DFT results

At the RPBE on r2SCAN geometries level, vacancy-mediated Ge diffusion in Nb2N (space group P-31m, no. 162) (on the Nb sublattice, in a pair with one Nb vacancy) (remark: not checked against measurements; activation energies built on it missed their lab check) shows a migration energy in the (001) plane of 3.15 eV, an upper bound on the 3D migration barrier of 3.15 eV and a highest transition-state energy among the impurity hops, referenced to the ground-state impurity–vacancy complex of 0.77 eV.
At the r2SCAN+rVV10//rev-vdW-DF2 level, the reaction MoO2(acac)2* → MoO2(CH3C(O)CC(CH3)O)(acac)* + H* on Mo(110) precovered with 1.7 acac per nm² (1.75 nm² cell, acac: acetylacetonate) (remark: the same calculation in rev-vdW-DF2 missed its lab check on clean surfaces' barriers; the barrier may be too high, as the path starts above the reactants' lowest state; the layer rearranges into a higher form than its reference, and a lower one may exist; the search may have missed a lower arrangement of the layer) shows an activation energy from the adsorbed reactant of 0.86 eV, a saddle-point energy with respect to the gaseous reactant of -5.30 eV and a coverage-induced shift of the transition-state energy from its clean-surface value, both relative to the gas phase of 0.68 eV.